| Compound | Case | Functional | Remark | Nuclear quadrupole coupling constant C_Q of ¹⁷O [MHz] |
|---|---|---|---|---|
| amorphous In-Ga-Zn-O (In:Ga:Zn = 2:3:1) | O atom (bonded to 1 In, 1 Ga and 1 Zn at 1.83 to 2.09 Å), defect-free, quenched sample 3 | HSE06 on r²SCAN geometries | such values missed their lab check; a learned potential made the glass | 4.51 |
| amorphous In-Ga-Zn oxide (In:Ga:Zn = 1:4:1) | O atom (bonded to 3 Ga at 1.83 to 1.90 Å), defect-free, quenched sample 4 | HSE06 on r²SCAN geometries | such values missed their lab check; a learned potential made the glass | 6.00 |